compound & system & functional & remark & result \\
\hline
reaction Sc(MeCp)* → Sc* + (MeCp)* on Al/Sc-terminated Al3Sc(111) & - & r2SCAN+rVV10//rev-vdW-DF2 & the same calculation in rev-vdW-DF2 missed its lab check; a much lower path may exist; DFT didn't follow the whole path & activation energy from the adsorbed reactant 2.44 eV \\
the reaction CCHCHCO* → CCHCHC* + O* on Ni(111) & - & r2SCAN+rVV10//rev-vdW-DF2 & the same calculation in rev-vdW-DF2 missed its lab check & activation energy from the adsorbed reactant 1.02 eV \\
cyclo[C(CH$_2$CH$_3$)(O)CHCHCHCH](ad) → C5H4Et(ad) + O(ad) on molybdenum (110) & - & optB88-vdW//rev-vdW-DF2 & the same calculation in rev-vdW-DF2 missed its lab check & activation energy from the adsorbed reactant 0.22 eV \\
decomposition of surface-bound N$_2$H$_4$ to surface-bound NH$_2$NH and H on Rh(111) with 2.0 coadsorbed CH$_2$CHCH$_2$ per nm² & periodic surface cell of 1.01 square nanometres & optB88-vdW//rev-vdW-DF2 & the same calculation in rev-vdW-DF2 missed its lab check on clean surfaces' barriers & activation energy from the adsorbed reactant 0.77 eV; reverse activation energy relative to the separately adsorbed products 1.14 eV; transition-state energy relative to that on the clean surface, both referenced to the gas phase 0.22 eV \\
CH$_2$NH* dissociation into CH$_2$* and NH* on Co(0001) & - & r2SCAN+rVV10//rev-vdW-DF2 & the same calculation in rev-vdW-DF2 missed its lab check & activation energy from the adsorbed reactant 0.88 eV; apparent activation energy relative to the gas-phase reactant -0.83 eV \\
Ru(PF$_2$)$_2$(PF$_3$)$_2$* dissociation into Ru(PF$_2$)(PF$_3$)$_2$* and PF$_2$* on Ru(0001) & - & r2SCAN+rVV10//rev-vdW-DF2 & the same calculation in rev-vdW-DF2 missed its lab check & activation energy from the adsorbed reactant 0.26 eV \\
scission of surface-bound SiH$_2$CH$_2$CHCH$_2$ into surface-bound CH$_2$CHCH$_2$ and SiH$_2$ on the Co/Si termination of CoSi(100) & - & r2SCAN+rVV10//rev-vdW-DF2 & the same calculation in rev-vdW-DF2 missed its lab check; the slab's lower magnetic state isn't used & activation energy from the adsorbed reactant 0.93 eV \\
scission of CH$_3$CHC* into CH$_2$CHC* and H* on the (100) face of the δ phase of Ni$_2$Si terminated by Ni (axes b < a < c) & - & optB88-vdW//rev-vdW-DF2 & the same calculation in rev-vdW-DF2 missed its lab check & activation energy from the adsorbed reactant 1.03 eV \\
reaction Hacac* → acac* + H* on Al/Ir-terminated IrAl(110) & Hacac: acetylacetone (enol), acac: acetylacetonate & RPBE//rev-vdW-DF2 & the reactant is unbound in this method, so this means little & activation energy from the adsorbed reactant 0.46 eV \\
the reaction cyclo[CH2CH2CH2CH2CH2]* → cyclo[CH2CH2CH2CH2CH]* + H* on Mo/N-terminated β-Mo2N(001) & - & RPBE//rev-vdW-DF2 & the reactant is unbound in this method, so this means little & activation energy from the adsorbed reactant 0.91 eV \\
the reaction CH2NH* → CHNH* + H* on Si-terminated C54-TiSi2(111) & - & rev-vdW-DF2 & this method missed its lab check & activation energy from the adsorbed reactant 0.79 eV; apparent activation energy relative to the gas-phase reactant -0.98 eV \\
H atom transfer from adsorbed CH$_3$N(CH$_3$)CH$_2$CH$_2$NCH$_3$ to the Si-terminated CoSi$_2$(111) surface, leaving CH$_3$N(CH$_3$)CH$_2$CH$_2$NCH$_2$* & - & optB88-vdW//rev-vdW-DF2 & the same calculation in rev-vdW-DF2 missed its lab check & activation energy from the adsorbed reactant 1.32 eV \\
the reaction cyclo[CH2CH2CH2CH2CHCH]* → cyclo[CH2CH2CH2CHCHCH]* + H* on Ru/Si-terminated CsCl-type RuSi(110) & - & RPBE//rev-vdW-DF2 & the reactant is unbound in this method, so this means little & activation energy from the adsorbed reactant 1.04 eV \\
reaction Cu(dmap)2* → Cu(CH3N(CH3)CH2C(CH3)O)(dmap)* + H* on Cu(111) & dmap: 1-dimethylamino-2-propoxide & optB88-vdW//rev-vdW-DF2 & the same calculation in rev-vdW-DF2 missed its lab check & activation energy from the adsorbed reactant 0.86 eV; apparent activation energy relative to the gas-phase reactant -1.65 eV \\
H abstraction from adsorbed SiHOC(CH$_3$)(CHC(CH$_3$)(O)), giving SiOC(CH$_3$)(CHC(CH$_3$)(O))* + H*, on Si-terminated NiSi$_2$(111) & - & rev-vdW-DF2 & this method missed its lab check & activation energy from the adsorbed reactant 0.68 eV \\
O-precovered Ir(111) (9.7 × 10¹⁴ O cm⁻²): H$_2$* → 2 H* & periodic surface cell of 1.03 square nanometres & RPBE//rev-vdW-DF2 & the barrier may be too high, as the path starts above the reactants' lowest state; a stray imaginary mode, so a lower structure may lie near; the layer rearranges into a higher form than its reference, and a lower one may exist; the search may have missed a lower arrangement of the layer; DFT didn't follow the whole path & activation energy from the adsorbed reactant 0.57 eV; apparent activation energy relative to the gas-phase reactant 0.59 eV \\